First-principles data

Task: estimate the r2SCAN meta-GGA result for intermetallic Ba2MgGa4Sn3 (P-4m2, tetragonal).
Answer: average volume of barium atoms by Bader partitioning 28.7 Å³, average volume of magnesium atoms by Bader partitioning 9.7 Å³, average volume of gallium atoms by Bader partitioning 27.0 Å³ and average volume of tin atoms by Bader partitioning 30.9 Å³

Task: estimate the r2SCAN+U result for sodium magnesium iron fluoride (NaMgFeF6) (P321, trigonal).
Answer: average volume of sodium atoms by Bader partitioning 8.0 Å³, average volume of magnesium atoms by Bader partitioning 4.6 Å³, average volume of iron atoms by Bader partitioning 7.2 Å³ and average volume of fluorine atoms by Bader partitioning 15.0 Å³